DFT results

With HSE, we obtain for indium substituting for niobium (site 1 of 2) in monoclinic Nb₆C₅ (1 out of 18) a substitution energy of 5.0 eV.
Calculations on manganese substituting for copper in CoCuSn₄ in P4/mmm (1 out of 4) with r²SCAN (remark: doubtful) yield a substitution energy of -0.1 eV.
Calculations on vanadium substituting for bismuth (site 1 of 3) in nevskite (BiSe) in P3̄m1 (1 out of 18) with LDA (remark: doubtful: it includes the strain energy of another functional's geometry) yield a substitution energy of 0.4 eV.
With r²SCAN, we obtain for I substituting for Te (site 1 of 3) in Zr5Te6 in P-3m1 (1 in 18) a substitution energy of 0.7 eV.